DFT-PBEsol gives 4H-SiC (P6$_{3}$mc, hexagonal) ((0001) in-plane biaxial strain of +0.5%) a theoretical band gap of 2.14 eV. Experimentally, unstrained SiC (4H, P63mc) has a band gap of 3.2 eV (indirect).
DFT (LDA) gives monoclinic Cu$_{2}$Pt (C2/m, monoclinic) ((001) in-plane biaxial strain of +2%) a volume of 12.6 Å³/atom.
PBE+D3(BJ) gives α-SnO a lattice constant a of 3.837 Å, a lattice constant c of 4.758 Å, a density of 6.387 g/cm³, a mean distance to the nearest neighbour of 2.241 Å, a shortest distance from O to its first shell of neighbours of 2.241 Å and a longest distance from O to its first shell of neighbours of 2.241 Å. In experiments on it, a = 3.803, c = 4.838 Å (black, litharge type) and the density is 6.45 g/cm³ (given as specific gravity).
PBE+D3(BJ) predicts that tetragonal SnSrLi$_{2}$S$_{4}$ (I$\bar{4}$2m, tetragonal) (+2.4% [100] uniaxial strain, lateral dimensions fixed) (remark: doubtful) has a mean electron effective mass of 0.77 m_e.